Calculated properties

As2Ga5InN8 [P-42m] / r2SCAN / formation energy 0.00 eV/atom
AsNbPTa [Cm] / MS2 (remark: doubtful: it includes the strain energy of another functional's geometry) / formation energy -0.82 eV/atom